DFT results

## O₂ on an initially clean vanadium (110) face
BEEF-vdW (Quantum ESPRESSO, free layers: 2, k points: 12, layers: 4) results
E_act (O₂ diss.): 0.00 eV
reaction energy for dissociative O₂ adsorption: -9.93 eV
Φ before O₂ adsorption: 4.92 eV